DFT results

HSE predicts that a near-interface Ga dangling bond backed by three As, HfO₂ on GaAs(110) (0.9 Å into the GaAs from interface 2, the lower (110) face of GaAs against HfO2) (remark: one site in one model; this method failed its lab check on Si and SiC) has an effective correlation energy U (charge 0) of 0.02 eV.
HSE predicts that substitutional N at the O site in a-InGaZnO with In:Ga:Zn = 5:1:6 (mean over sites) (remark: a learned potential made the glass; not checked against measurements, and a related check on crystals missed; a single hole may be bound too weakly) has an effective correlation energy U of -0.04 eV.
TASK predicts that O_i near the amorphous SiO₂/amorphous InGaZnO₄ interface, model 2 (1.1 Å into the amorphous InGaZnO4 from interface 2, bonded to 2 In + 1 Zn at charge +2, bonded to 2 In + 1 Zn at charge -2) (remark: one site in one model; the defect moves or rebonds away from this site; not converged with the cell's size; the same calculation in HSE06 missed its lab check) has an effective correlation energy U (charge 0) of 1.14 eV and an effective correlation energy U (charge -1) of -1.00 eV.
TASK predicts that a C vacancy near the SiO₂-covered polar faces of 4H-SiC (3.1 Å into the 4H-SiC from interface 2, the C face, (000-1), of 4H-SiC against SiO2, at a site bonded to 4 Si) (remark: one site in one model; the carrier is trapped on other atoms nearby; the same calculation in HSE06 missed its lab check) has an effective correlation energy U (charge +1) of -0.28 eV, an effective correlation energy U (charge 0) of 1.69 eV and an effective correlation energy U (charge -1) of 0.13 eV.
TASK gives nitrogen vacancy near the Si₃N₄/Si(001) interface (3.7 Å into the amorphous Si3N4 from interface 1, at a site bonded to 3 Si) (remark: one site in one model; the same calculation in HSE06 missed its lab check) an effective correlation energy U (charge 0) of 0.26 eV.
HSE06 (relaxed in HSE06) predicts that substitutional N on the O site in amorphous In-Ga-O (In:Ga = 2:1) (at an O site originally bonded to In at 2.08 Å, In at 2.14 Å, In at 2.15 Å, In at 2.40 Å) (remark: a learned potential made the glass; not checked against measurements, and a related check on crystals missed; one site in one model) has an effective correlation energy U of 0.57 eV.
HISS predicts that interstitial-type O defect near the boundary of non-crystalline HfO₂ on non-crystalline SiO₂ (1.8 Å into the amorphous HfO2 from interface 2, bonded to 4 Hf at charge +2, bonded to 2 Hf + 1 Si at charge -2) (remark: one site in one model; includes a wider rearrangement of the stack; the defect moves or rebonds away from this site; not converged with the cell's size; the same calculation in HSE06 missed its lab check) has an effective correlation energy U (charge +1) of -0.86 eV and an effective correlation energy U (charge 0) of 1.48 eV.
r²SCAN predicts that interstitial H near Si₃N₄-covered polar faces of Al₀.₂₅Ga₀.₇₅N (5.0 Å into the amorphous Si3N4 from interface 1, the metal face, (0001), of Al0.25Ga0.75N against Si3N4, bonded to 1 N at charge +1, bonded to 1 Si at charge -1) (remark: one site in one model; its depth differs with its charge; the same calculation in HSE06 missed its lab check) has an effective correlation energy U (charge 0) of -3.01 eV.
HISS gives a Si dangling bond (backed by three Si, a centre of the Pb family) near the interface of Si(001) surface covered with Si₂N₂O (0.9 Å into the Si from interface 1) (remark: one site in one model; the same calculation in HSE06 failed its lab check) an effective correlation energy U (charge 0) of 1.21 eV.
r²SCAN predicts that the O₂ interstitial in amorphous In-Ga oxide with a cation ratio of In:Ga = 3:1 (at a site beside a void where it rests at charge 0 as a triplet O2 molecule, with O bonded to In at 2.64 Å, and O bonded to no metal) (remark: a learned potential made the glass; not checked against measurements, and a related check on crystals missed; one site in one model) has an effective correlation energy U of 0.18 eV.
HSE gives V_O near the a-Al₂O₃/a-InGaZn₄O₇ interface (3.7 Å into the amorphous InGaZn4O7 from interface 1, at a site bonded to 1 In + 3 Zn) (remark: one site in one model; not converged with the cell's size; a lower structure may be missing; this method missed its lab check) an effective correlation energy U (charge +1) of -0.87 eV.
r²SCAN gives interstitial-type O defect near the boundary of non-crystalline HfO₂ on non-crystalline InGaZn₄O₇ (1.9 Å into the amorphous HfO2 from interface 1, bonded to 2 Hf + 1 O at charge +2, bonded to 4 Hf at charge -2) (remark: one site in one model; the same calculation in HSE06 missed its lab check) an effective correlation energy U (charge 0) of 0.78 eV and an effective correlation energy U (charge -1) of -0.40 eV.
r²SCAN predicts that V_O near the a-ZrO₂/a-Al₂O₃ interface (5.7 Å into the amorphous ZrO2 from interface 1, at a site bonded to 3 Zr) (remark: one site in one model; a lower structure may be missing; the same calculation in HSE06 missed its lab check) has an effective correlation energy U (charge +1) of 0.23 eV.
r²SCAN predicts that nitrogen incorporated in place of oxygen in an amorphous InGaZnO₄ network quenched at 3 kelvin per picosecond (at an O site originally bonded to Ga at 1.82 Å, Zn at 1.91 Å, In at 2.07 Å) (remark: a learned potential made the glass; not checked against measurements, and a related check on crystals missed; a single hole may be bound too weakly; one site in one model; in a larger cell the conduction band may take its electrons) has an effective correlation energy U of 0.85 eV.
HISS gives interstitial O in amorphous In-Ga-Zn oxide (In:Ga:Zn = 2:1:1) (at a site where it rests at charge 0 as a peroxide ion, with O bonded to Ga at 2.09 Å, In at 2.29 Å, and O bonded to In at 2.18 Å, In at 2.19 Å) (remark: a learned potential made the glass; not checked against measurements, and a related check on crystals missed; a single hole may be bound too weakly; one site in one model) an effective correlation energy U of -0.65 eV.
DD-PBE0 gives amorphous indium gallium zinc oxide (In:Ga:Zn = 1:3:6 in atomic ratio) with interstitial oxygen (at a site where it rests at charge 0 as a peroxide ion, with O bonded to Zn at 1.92 Å, Zn at 1.95 Å, Zn at 2.24 Å, and O bonded to Zn at 1.98 Å, Zn at 2.10 Å) (remark: a learned potential made the glass; not checked against measurements, and a related check on crystals missed; a single hole may be bound too weakly; one site in one model; includes a lasting rearrangement of the glass) an effective correlation energy U of -1.01 eV.
HSE06 (relaxed in HSE06) predicts that an interstitial O2 molecule in amorphous In-Ga-Zn oxide (In:Ga:Zn = 3:1:2) (at a site beside a void where it rests at charge 0 as a triplet O2 molecule, with O bonded to In at 2.59 Å, and O bonded to no metal) (remark: a learned potential made the glass; not checked against measurements, and a related check on crystals missed; one site in one model) has an effective correlation energy U of 0.29 eV.
DD-PBE0 gives an interstitial O2 molecule in amorphous In-Ga-Zn oxide (In:Ga:Zn = 1:2:1) (at a site beside a void where it rests at charge 0 as a triplet O2 molecule, with O bonded to In at 2.59 Å, and O bonded to In at 2.45 Å) (remark: a learned potential made the glass; not checked against measurements, and a related check on crystals missed; one site in one model; includes a lasting rearrangement of the glass) an effective correlation energy U of 0.93 eV.
HISS gives interstitial O₂ in an amorphous In–Ga–Zn oxide with atomic ratio In:Ga:Zn = 5:1:3 (mean over sites beside voids) (remark: a learned potential made the glass; not checked against measurements, and a related check on crystals missed; the sites that gave a value needn't be typical) an effective correlation energy U of 0.46 eV.
HSE predicts that interstitial O₂ in an amorphous In–Ga–Zn oxide with atomic ratio In:Ga:Zn = 1:1:2 (mean over sites beside voids) (remark: a learned potential made the glass; not checked against measurements, and a related check on crystals missed) has an effective correlation energy U of 0.06 eV.
r²SCAN predicts that amorphous indium zinc oxide (In:Zn = 2:1 in atomic ratio) with interstitial oxygen (at a site where it rests at charge 0 as a peroxide ion, with O bonded to In at 2.26 Å, In at 2.31 Å, In at 2.34 Å, and O bonded to In at 2.22 Å, In at 2.33 Å, Zn at 2.47 Å) (remark: a learned potential made the glass; not checked against measurements, and a related check on crystals missed; a single hole may be bound too weakly; one site in one model) has an effective correlation energy U of -0.28 eV.
r²SCAN predicts that interstitial-type O defect near the boundary of non-crystalline Al₂O₃ on non-crystalline InGaZnO₄ (2.3 Å into the amorphous Al2O3 from interface 1, bonded to 1 Al + 1 In + 1 O at charge +1, bonded to 2 Al + 1 In at charge -2) (remark: one site in one model; includes a wider rearrangement of the stack; the defect moves or rebonds away from this site; not converged with the cell's size; the same calculation in HSE06 missed its lab check) has an effective correlation energy U (charge 0) of 0.57 eV and an effective correlation energy U (charge -1) of 0.10 eV.
HSE predicts that a Si dangling bond (backed by three Si, a centre of the Pb family) near the interface of Si(111) surface covered with SiO₂ (0.9 Å into the Si from interface 2) (remark: one site in one model; this method failed its lab check) has an effective correlation energy U (charge 0) of 0.85 eV.
HISS gives interstitial H near the interface of HfO₂/SiO₂ on Si(001) (0.7 Å into the Si from interface 1, the upper (001) face of Si against SiO2, bonded to 2 Si at charge +1, bonded to 1 Si at charge -1) (remark: one site in one model; the same calculation in HSE06 missed its lab check) an effective correlation energy U (charge 0) of 0.06 eV.